{"formula": "cubic AgNb3", "sg": "Pm-3n", "case": "(111) facet", "xc": "r2SCAN", "workfunction [eV]": 3.85}
{"formula": "monoclinic AsBi7La8O32", "sg": "P2", "xc": "r2SCAN", "G-modulus [GPa]": 33, "Young's modulus E [GPa]": 91}
{"formula": "TlZn8Te6Se3", "sg": "P1", "xc": "HSE06", "calculated bandgap energy [eV]": 0.75}
{"formula": "rhombohedral In6MoO12", "sg": "R-3", "xc": "r2SCAN", "magnetic moment [μ_B/atom]": 0.00}